Simulation summary

Calculations on an O atom (bonded to 2 In and 1 Ga at 1.82 to 2.20 Å) in amorphous InGaZnO4 (cooled at 270 K/ps) (defect-free, quenched sample 2) with HSE06 on r2SCAN geometries (remark: such values missed their lab check; a learned potential made the glass) yield a ¹⁷O quadrupolar coupling constant C_Q of 5.81 MHz. With r²SCAN, we obtain for an O atom (bonded to 1 In, 1 Ga and 1 Zn; 3.03 Å from the defect) at interstitial H (charge -1; as H on metal; nearest metals In at 1.8 Å, In at 2.3 Å, In at 2.4 Å, Zn at 2.7 Å and In at 3.4 Å) in amorphous 5:1:3 indium-gallium-zinc oxide (remark: such values missed their lab check; a learned potential made the glass; usually not the lowest form at this charge; includes a lasting rearrangement of the glass) a ¹⁷O quadrupolar coupling constant C_Q of 4.62 MHz and an EFG tensor asymmetry of 0.34. With r2SCAN on r2SCAN+rVV10 geometries, we obtain for a surface Mo atom (bonded to 10 Mo, and to 2 C and W of the adsorbate; level with the adsorbate-free surface's top heavy atom) beside the adsorbed product of the step W(CO)5* → W(CO)4* + CO* (earlier: W(CO)6 dissociates at its bond to CO) on bare (110)-oriented molybdenum surface (adsorbed at a surface density of 0.89 × 10¹⁴ per cm²) (remark: the product may have lower forms) a ground-state Bader charge of Mo of 0.38 e and a q_Bader(Mo) with the core hole (hole charge included) of -0.11 e. With ωB97X-D3(BJ), we obtain for the gas-phase reaction MoCl5 + cyclo[OSiH2OSiH2] → Mo(OSiH2OSiH2Cl)Cl4 (second reactant: a molecular model of a siloxane ring of two Si; surface modeled: silica) a reacting Mo-Cl bond length in reactant 1 of 2.28 Å, a Mayer bond order of the reacting Mo-Cl bond in the first reactant of 1.13, a Mo Hirshfeld charge (first reactant) of 0.65 e, a bond distance d(Si–O) (reactant 2, reacting bond) of 1.68 Å, a Mayer bond order in reactant 2 of the Si–O bond involved in the reaction of 1.06 and a Hirshfeld charge q(Si) at the reaction centre of the second reactant of 0.5 e. Calculations on a trilayer of hcp Ru(0001), an N-terminated B1 TiN(111) film 11 atomic planes thick, and hcp Ru(0001), listed bottom to top (bottom-up layer order, 9:7:9 surface meshes in the common cell, largest strain 1.6%, in-plane misorientation of close-packed rows 19° between layers 1 and 2 and 19° between layers 2 and 3) with r²SCAN (remark: this method missed its lab check; an idealized interface) yield a Wa of the upper Ru/TiN interface of 2.58 J m⁻². With r2SCAN-D4//PBE0-D3(BJ), we obtain for the gas-phase reaction Ta(OEt)5 + H2S → Ta(OEt)4(SH) + EtOH (remark: not checked against measurements) a molar enthalpy of reaction, Δ_rH_m, at 298 K of 20.9 kJ/mol. With transition-state theory on optB88-vdW//r2SCAN+rVV10 (no better than guessing on published processes), we obtain for the initial uptake of tetrakis(dimethylamido)hafnium after the inhibitor p-toluidine (100 Pa; a layer with a one-molecule gap in each cell wherever it stays) on pristine W(110) compared with an amorphous Si3N4 surface carrying 4.3 NH2 and 4.3 NH groups per nm² (precursor pressure at the surface 10 Pa) (remark: r2SCAN+rVV10 missed its lab check on sticking probabilities; first steps on ideal surfaces, not a film's selectivity; one patch of a glass that a learned potential made; the slab has a lower form; this approach missed its lab check on selectivity; uptake on W(110) may be too low) a log10 of the relative uptake rate on W(110) versus Si3N4 at 150 °C of -4.0, a log10 of the relative uptake rate on W(110) versus Si3N4 at 250 °C of -3.6 and a log10 of the relative uptake rate on W(110) versus Si3N4 at 350 °C of -3.0. Calculations on the reaction 1/2 Br2(g) → Br(surface) on clean Al(110) surface after uptake of 13.3 Br atoms/nm² (surface unit cell of 0.90 nm²) with rev-vdW-DF2//r2SCAN+rVV10 (remark: r2SCAN+rVV10 missed its lab check; a rebuilt layer, which a real surface needn't reach) yield a ΔEr averaged over coverage from 0 to this value of -1.84 eV and a mean ΔE_rxn from 8.9 nm⁻² up to this coverage of -1.73 eV.